Computed values

r2SCAN run on Zn₈Ni₄Zr in I4/mmm, tetragonal finished: Bader volume averaged over Zr sites = 15.0 Å3, Bader volume averaged over Ni sites = 12.9 Å3, Bader volume averaged over Zn sites = 13.3 Å3
r2SCAN run on La(CO3)F in P-62m finished: Bader volume averaged over La sites = 17.3 Å3, Bader volume averaged over C sites = 3.1 Å3, Bader volume averaged over O sites = 13.8 Å3, Bader volume averaged over F sites = 12.7 Å3
r2SCAN+rVV10 run on Sn₃Te₂Se in C2/c, monoclinic finished: Bader volume averaged over Sn sites = 25.1 Å3, Bader volume averaged over Te sites = 36.8 Å3, Bader volume averaged over Se sites = 31.2 Å3
r2SCAN+U run on NpIn₂RbCl₆ in R3, rhombohedral finished: Bader volume averaged over Rb sites = 28.1 Å3, Bader volume averaged over In sites = 34.1 Å3, Bader volume averaged over Np sites = 21.8 Å3, Bader volume averaged over Cl sites = 36.2 Å3
r2SCAN run on Sn₂OBrF in Cmme, orthorhombic finished: Bader volume averaged over Sn sites = 20.9 Å3, Bader volume averaged over O sites = 13.8 Å3, Bader volume averaged over Br sites = 32.9 Å3, Bader volume averaged over F sites = 13.9 Å3
r2SCAN run on FeCo2Pt3 in Cmmm finished: Bader volume averaged over Fe sites = 9.7 Å3, Bader volume averaged over Co sites = 10.2 Å3, Bader volume averaged over Pt sites = 17.2 Å3
r2SCAN+rVV10 run on Sn₅O₆ in P2₁/c, monoclinic finished: Bader volume averaged over Sn sites = 20.8 Å3, Bader volume averaged over O sites = 14.2 Å3
r2SCAN run on RhLaCa₂Ba in P4/mmm, tetragonal finished: Bader volume averaged over Ba sites = 44.0 Å3, Bader volume averaged over Ca sites = 21.2 Å3, Bader volume averaged over La sites = 40.9 Å3, Bader volume averaged over Rh sites = 57.0 Å3
r2SCAN+U run on TaSnTi₂O₈ in Cmmm, orthorhombic finished: Bader volume averaged over Ti sites = 7.5 Å3, Bader volume averaged over Sn sites = 9.9 Å3, Bader volume averaged over Ta sites = 8.9 Å3, Bader volume averaged over O sites = 12.7 Å3
r2SCAN+rVV10 run on C₁₈H₁₀ClN₃O₃ in P1̄, triclinic finished: Bader volume averaged over C sites = 9.4 Å3, Bader volume averaged over H sites = 6.1 Å3, Bader volume averaged over O sites = 15.3 Å3, Bader volume averaged over N sites = 19.9 Å3, Bader volume averaged over Cl sites = 29.5 Å3
r2SCAN run on AlPd₄Ge in Pmc2₁, orthorhombic finished: Bader volume averaged over Pd sites = 17.3 Å3, Bader volume averaged over Al sites = 6.2 Å3, Bader volume averaged over Ge sites = 12.8 Å3
r2SCAN+U run on UBaRbBr₆ in P3̄1c, trigonal finished: Bader volume averaged over Rb sites = 30.8 Å3, Bader volume averaged over Ba sites = 29.2 Å3, Bader volume averaged over U sites = 22.9 Å3, Bader volume averaged over Br sites = 46.4 Å3
r2SCAN run on Hf₂NiS₄ in Cm, monoclinic finished: Bader volume averaged over Ni sites = 12.3 Å3, Bader volume averaged over Hf sites = 12.2 Å3, Bader volume averaged over S sites = 24.0 Å3
r2SCAN run on MnMg₂GdH₈ in P3̄m1, trigonal finished: Bader volume averaged over Gd sites = 16.9 Å3, Bader volume averaged over Mg sites = 5.3 Å3, Bader volume averaged over Mn sites = 11.5 Å3, Bader volume averaged over H sites = 8.0 Å3
r2SCAN run on SrAu4 in I4/mmm finished: Bader volume averaged over Sr sites = 17.4 Å3, Bader volume averaged over Au sites = 23.1 Å3
r2SCAN run on PtCoMnNb in Pmmm, orthorhombic finished: Bader volume averaged over Nb sites = 13.0 Å3, Bader volume averaged over Mn sites = 11.0 Å3, Bader volume averaged over Co sites = 12.5 Å3, Bader volume averaged over Pt sites = 19.6 Å3
r2SCAN run on Ga₂AgCu₂Sc in P3̄m1, trigonal finished: Bader volume averaged over Sc sites = 11.1 Å3, Bader volume averaged over Cu sites = 15.3 Å3, Bader volume averaged over Ag sites = 17.9 Å3, Bader volume averaged over Ga sites = 16.8 Å3
r2SCAN+rVV10 run on EuCeLiSe₃ in Cmcm, orthorhombic finished: Bader volume averaged over Li sites = 3.4 Å3, Bader volume averaged over Ce sites = 21.0 Å3, Bader volume averaged over Eu sites = 21.6 Å3, Bader volume averaged over Se sites = 36.2 Å3
r2SCAN run on BaPb2Ti2O7 in R32 finished: Bader volume averaged over Ba sites = 26.9 Å3, Bader volume averaged over Pb sites = 28.1 Å3, Bader volume averaged over Ti sites = 8.5 Å3, Bader volume averaged over O sites = 18.6 Å3
r2SCAN run on Cr2CoIr9 in P4/mmm finished: Bader volume averaged over Cr sites = 8.7 Å3, Bader volume averaged over Co sites = 9.4 Å3, Bader volume averaged over Ir sites = 15.3 Å3
r2SCAN run on InCo₅Y₅ in Cmcm, orthorhombic finished: Bader volume averaged over Y sites = 17.3 Å3, Bader volume averaged over Co sites = 22.8 Å3, Bader volume averaged over In sites = 25.9 Å3
r2SCAN run on Y4PNSe2 in P2/m finished: Bader volume averaged over Y sites = 15.2 Å3, Bader volume averaged over P sites = 28.8 Å3, Bader volume averaged over N sites = 19.2 Å3, Bader volume averaged over Se sites = 30.7 Å3
r2SCAN run on Cu₂Zr₂GeSiP₂ in P4̄m2, tetragonal finished: Bader volume averaged over Zr sites = 13.5 Å3, Bader volume averaged over Cu sites = 11.3 Å3, Bader volume averaged over Ge sites = 18.8 Å3, Bader volume averaged over Si sites = 17.6 Å3, Bader volume averaged over P sites = 18.8 Å3
r2SCAN+rVV10 run on C₂₀H₂₄Cl₄N₆Zn₂ in P1̄, triclinic finished: Bader volume averaged over N sites = 16.2 Å3, Bader volume averaged over H sites = 6.3 Å3, Bader volume averaged over Zn sites = 12.2 Å3, Bader volume averaged over C sites = 9.7 Å3, Bader volume averaged over Cl sites = 34.3 Å3
r2SCAN run on NiCo₃Hf₄ in R3̄m, rhombohedral finished: Bader volume averaged over Hf sites = 14.2 Å3, Bader volume averaged over Co sites = 17.7 Å3, Bader volume averaged over Ni sites = 17.4 Å3
r2SCAN run on ZnPd₃Ca₂ in R3̄m, rhombohedral finished: Bader volume averaged over Ca sites = 13.7 Å3, Bader volume averaged over Pd sites = 22.9 Å3, Bader volume averaged over Zn sites = 15.8 Å3
r2SCAN run on FeTa₄Si in P4/mcc, tetragonal finished: Bader volume averaged over Ta sites = 16.2 Å3, Bader volume averaged over Fe sites = 14.3 Å3, Bader volume averaged over Si sites = 16.8 Å3
r2SCAN run on Li₄NaCl₅ in C2/m, monoclinic finished: Bader volume averaged over Na sites = 8.4 Å3, Bader volume averaged over Li sites = 3.7 Å3, Bader volume averaged over Cl sites = 31.0 Å3
r2SCAN run on Mn4Fe2Sb3 in P-4m2 finished: Bader volume averaged over Mn sites = 13.3 Å3, Bader volume averaged over Fe sites = 13.4 Å3, Bader volume averaged over Sb sites = 26.8 Å3
r2SCAN+rVV10 run on Ba₄GeSI₂ in P2/m, monoclinic finished: Bader volume averaged over Ba sites = 30.9 Å3, Bader volume averaged over Ge sites = 50.2 Å3, Bader volume averaged over S sites = 39.6 Å3, Bader volume averaged over I sites = 54.8 Å3
r2SCAN run on Cu4SBr3 in Pmn21 finished: Bader volume averaged over Cu sites = 14.9 Å3, Bader volume averaged over S sites = 23.8 Å3, Bader volume averaged over Br sites = 29.3 Å3
r2SCAN run on CsBaSbF6 in P3 finished: Bader volume averaged over Cs sites = 33.0 Å3, Bader volume averaged over Ba sites = 24.5 Å3, Bader volume averaged over Sb sites = 16.2 Å3, Bader volume averaged over F sites = 14.9 Å3